DFT results

Formula, Space group, Functional, Result
TaCu3, Fm-3m, HSE, density of states within about 0.2 eV of the Fermi energy 0.254 states/eV per atom; average Fermi velocity 5.714 10⁵ m/s; G_Hill 56.01 GPa; Hill-averaged Young's modulus 151.9 GPa; νH 0.356
ScMnIr, Imma, r²SCAN, density of states within about 0.2 eV of the Fermi energy 0.664 states/eV per atom; maximum spin magnetic moment on a single atom 3.101 μB